Task: estimate the r2SCAN+rVV10 result for a free-standing (100) slab of antipolar orthorhombic (Pbca) Hf0.5Zr0.5O2 with 6 cation layers (indices for lattice parameters 10.0, 5.2 and 5.1 Å, cation planes alternately Hf and Zr, ε_biaxial = -3%, pristine surfaces) (remark: not checked against measurements; it may have no barrier to the lower form; only metastable).
Answer: energy above the lowest structure found for this film 140 meV per cation